With LAK with a full core hole on r2SCAN geometries, we obtain for the O atom (of those within 4 Å) whose 1s level changes most at an O vacancy (charge +2) in low-density amorphous InGaZnO₄ (5.53 g/cm³) (remark: such values missed their lab check; a learned potential made the glass; some sites include a lasting rearrangement of the glass) a shift of the O K-edge absorption onset relative to the same atom without the defect, mean over the 3 sites bonded to 2 In, 1 Ga and 1 Zn of -0.34 eV, a shift of the O K-edge absorption onset relative to the same atom without the defect, mean over the 4 sites bonded to 1 In, 1 Ga and 1 Zn of -0.22 eV, a shift of the O K-edge absorption onset relative to the same atom without the defect, mean over the 4 sites bonded to 1 In, 1 Ga and 2 Zn of -0.22 eV, a shift in the centre of gravity of the O K-edge absorption with respect to the same atom in the absence of the defect, mean across 33 sites of -0.16 eV, a shift in the center of gravity of the O K-edge absorption spectrum relative to the same atom in the defect-free structure, lowest value among 33 sites of -0.63 eV and an O K-edge absorption centroid shift relative to the same atom without the defect, maximum over 33 sites of 0.51 eV.